Q: What does DFT (r2SCAN) give for Hf3NbCN3 [Amm2]?
A: The DOS within ~0.2 eV of EF is 0.290 states/eV per atom.

Task: estimate the hybrid DFT (HSE06) result for Li2LaSi2 [P4/mmm].
Answer: DOS within ~0.2 eV of EF 0.400 states/eV per atom

Task: estimate the mBEEF result for Tl2PbBr4 [C2/m] (-2.4% uniaxial strain along [100]).
Answer: reciprocal of the direction-averaged inverse hole effective mass 0.567 m0

Task: estimate the hybrid DFT (HSE06) result for In2SnGeGa2S6 [Amm2].
Answer: DOS within ~0.4 eV of EF 0.295 states/eV per atom

Task: estimate the DFT-PBEsol result for Hf4ZrRh [P4/mmm].
Answer: volume 20.0 A^3/atom

Q: What does TPSS give for MgIn [C2/m] (remark: doubtful: it includes the strain energy of another functional's geometry)?
A: The E_f is -0.08 eV per atom.

Q: What does PET-OMAD-S (machine-learned potential) give for SrScAuSe3 [P21/m]?
A: The frequency of the lowest Γ-point optical mode (negative values denote imaginary frequencies) is 32.20 cm-1.

Task: estimate the DFT (r2SCAN) result for Ir12Co2Ni [I4/m] (+1.6% biaxial strain in the (001) plane, other dimensions held).
Answer: magnetization M 0.42 Bohr magnetons per atom